Task: estimate the r²SCAN+U+rVV10 result for Ni5PdBr12 (C2/m).
Answer: enthalpy of formation -0.61 eV per atom

Q: What does r2SCAN give for TiSr₆O₈ (Fm3̄m, No. 225)?
A: The elastic modulus c11 is 187 GPa, the elastic modulus c12 is 52.8 GPa and the elastic modulus c44 is 57.4 GPa.